DFT results

optB88-vdW//rev-vdW-DF2 gives the reaction Ru(acac)2(CO)2* → Ru(CH3C(O)CHC(CH2)O)(acac)(CO)2* + H* on Ru(10-15) (acac: acetylacetonate) (remark: the same calculation in rev-vdW-DF2 missed its lab check) a forward barrier E_a,fwd, referenced to the adsorbed reactant of 0.37 eV and a saddle-point energy with respect to the gaseous reactant of -2.97 eV.

optB88-vdW//rev-vdW-DF2 predicts that the reaction MoO(EtCp)* → MoO* + (EtCp)* on Mo(110) (remark: the same calculation in rev-vdW-DF2 missed its lab check; the saddle has no imaginary mode on a rigid slab) has a forward barrier E_a,fwd, referenced to the adsorbed reactant of 0.88 eV.